First-principles data

SiH4 adsorbed on bare anatase TiO2(001), coverage 0.78 per nm², reacted: split into SiH3 (on O) and H (on Ti), 1 Si-H bond opened
functional: RPBE-D3//r²SCAN+rVV10
remark: not checked against measurements; the real surface's reconstruction is left out; other products may be lower
reaction energy for chemisorption from the gas, with reaction at the surface (negative = exothermic): -1.06 eV

decomposition of adsorbed MoO2(NH)Cl2 to adsorbed MoO2Cl2 and NH over the Mo/N-terminated (001) surface of β-Mo2N
functional: r²SCAN+rVV10//rev-vdW-DF2
remark: this method puts whole depositions too far uphill
reaction energy at infinite separation of the adsorbed species: -1.46 eV

additional O atom in a-Ti37Al27C36, averaged over supercells, no ZPE correction
functional: PBEsol on rescaled r²SCAN geometries
remark: not checked against measurements; the glass itself settled at a site, which makes this unsure; a site's energy may be too low, if the glass itself settled; a most stable site has a host atom moved to another place, and a lower one may have been missed; for H in metallic glasses such barriers are mostly above the measured ones; a learned potential made the glass
activation energy for diffusion Qd: 1.41 eV

gas-phase dissociative ionization e⁻ + HfCpF → HfF + Cp⁺ + 2 e⁻
functional: ωB97M-V//ωB97X-D3(BJ)
remark: not checked against measurements; spin-contaminated
thermochemical onset at 0 K: 12.58 eV